Calculated properties

CaPb2SnTe4 in P4/mmm, -1.2% biaxial strain in the (001) plane by TPSS → cell volume per atom 33.3 Å3/atom
wurtzite GaN in P63mc, +3% biaxial strain in the (10-10) plane by LDA → orientationally averaged electronic relative permittivity ε$_{r}$,∞ 6.146, n$_{∞}$ (orientational average) 2.479; vs measured: unstrained GaN (hexagonal, P63mc): refractive index = 2.4; unstrained GaN (wurtzite, P63mc): electronic permittivity = 5.35 (high-frequency)
Nb$_{4}$Mn in I4/m, +1% biaxial strain in the (001) plane by HSE06 → calculated energy band gap 0.00 eV
SrAu$_{4}$P$_{2}$ in R$\bar{3}$m by rVV10 → DOS within ~0.2 eV of E$_{F}$ 0.192 states/eV per atom
KAgNaIrH6 in F-43m by r2SCAN → orientationally averaged electronic relative permittivity ε$_{r}$,∞ 4.281, n$_{∞}$ (orientational average) 2.069, optical anisotropy Δn (n$_{e}$ − n$_{o}$) 0.000
ordered InP$_{0.4}$As$_{0.6}$ in Cm, at 3 GPa by r2SCAN → lowest q = 0 optical phonon frequency ν$_{opt}$ (minus sign if imaginary) 48.22 cm⁻¹
AlNbO4 in F-43m, on the lattice of AlVO4 by r2SCAN+rVV10 → calculated energy band gap 5.51 eV
HfZn$_{3}$ in Pm$\bar{3}$m by HSE06 → bulk modulus 102 GPa
Sn$_{2}$GePb$_{5}$ in Cmm2, +3% biaxial strain in the (001) plane, other dimensions held by HSE06 → calculated energy band gap 0.00 eV
ZnSiAs2 in R3m by PET-OMat-S (machine-learned potential) → formation enthalpy -0.10 eV atom⁻¹; vs measured: ZnSiAs2 (I-42d): formation enthalpy = -92.9 kJ/mol
YScInN3 in P3m1, -1.5% biaxial strain in the (10-10) plane by r2SCAN → c 7.899 Å, crystallographic density D$_{x}$ 6.363 g/cm3, average nearest-neighbor distance 2.295 Å, min. In–1NN distance 2.307 Å, longest In–neighbour distance in the first coordination sphere 2.389 Å, ε$_{zz}$ (z normal to the (10$\bar{1}$0) plane) 0.936 %
ordered Li$_{0.5}$Na$_{0.5}$Al$_{0.5}$Ga$_{0.5}$S$_{2}$ in I$\bar{4}$ by PBEsol → formation enthalpy -1.11 eV atom⁻¹